Simulation summary

Formula  System  Functional  Remark  Zero-point correction to the activation energy of diffusion [eV]
an extra O atom in amorphous Ta36Si14N50  mean over cells  r2SCAN  not checked against measurements; one hop may have a higher saddle; the chain of hops may not join up in DFT; the glass itself settled at a site, which makes this unsure; a cell of the glass isn't fully settled; leaves out a cell with no converged saddle; a learned potential made the glass  -0.02
one additional C atom incorporated in an amorphous W₂N matrix  results from individual cells averaged  r2SCAN  not checked against measurements; the glass itself settled at a site, which makes this unsure; a learned potential made the glass  -0.02
one additional F atom incorporated in an amorphous WSi₂ matrix  results from individual cells averaged  r2SCAN  not checked against measurements; a cell of the glass isn't fully settled; a most stable site has a host atom moved to another place, and a lower one may have been missed; an unconverged hop may be higher; a learned potential made the glass  -0.02